Ca2SiTe4 (Cmmm) | hybrid DFT (HSE06) | density of electronic states g(E) within roughly 0.4 eV on either side of the Fermi level 0.119 states/eV per atom
AgAu3Pd4V4 (C2), ε_biax = +1% in the (001) plane | GAM | density of electronic states g(E) within roughly 0.4 eV on either side of the Fermi level 0.901 states/eV per atom | largest local magnetic moment (spin contribution) 0.000 μ_B
Ni2Rh4TaW (P1) | DFT (r2SCAN) | density of electronic states g(E) within roughly 0.4 eV on either side of the Fermi level 0.643 states/eV per atom | energy relative to the Amm2 ordering 4.111 meV per atom
Sn4SeS3Te4 (Cm), +1.2% shear strain between [010] and [100] | vdW-DF-cx | density of electronic states g(E) within roughly 0.4 eV on either side of the Fermi level 0.254 states/eV per atom
Ag5AlMn (P4/mmm) | LDA (VWN) | density of electronic states g(E) within roughly 0.4 eV on either side of the Fermi level 0.465 states/eV per atom | largest local magnetic moment (spin contribution) 4.101 μ_B
Ge4HfPt6 (P-6m2) | vdW-DF-cx | density of electronic states g(E) within roughly 0.4 eV on either side of the Fermi level 0.345 states/eV per atom
ordered VSe1.75S0.25 (P3m1), FM ordering | DFT (LDA) | density of electronic states g(E) within roughly 0.4 eV on either side of the Fermi level 0.722 states/eV per atom | spin polarization around the Fermi energy 13.18 % | largest local magnetic moment (spin contribution) 0.782 μ_B
CuRuSi2 (P4/mmm) | DFT (PBEsol) | density of electronic states g(E) within roughly 0.4 eV on either side of the Fermi level 0.374 states/eV per atom